First-principles data

## otherwise H-covered Si(110), band of the Si-H stretch of SiH3 bonded to Ge (2 modes per cell) at the reacting site after the step Si2H6(g) → SiH3* + SiH3* (at two bonded surface atoms (bare Ge and bare Ge)), 1.3 nm² cell
r²SCAN+rVV10 results
remark: not checked against measurements; the product may have lower forms
infrared intensity (per cell, field normal to the surface): 0.2 km/mol

## alpha-cristobalite SiO$_2$ (101) surface carrying 4.9 × 10¹⁴ single silanols/cm², band of the O-H stretch of OH bonded to Mg and Si (one mode per cell) at the reacting site after the step Mg-O-H* + HfCl4 → Mg-O-HfCl3* + HCl (earlier: MgCp2 binds at O-H and loses Cp as CpH, then H2O replaces the grafted group's Cp with OH, releasing CpH), 1.6 nm² cell
DFT-PBEsol results
remark: not checked against measurements; the product may have lower forms; rough, from few k-points
infrared intensity (per cell, summed over both in-plane directions): 460 km/mol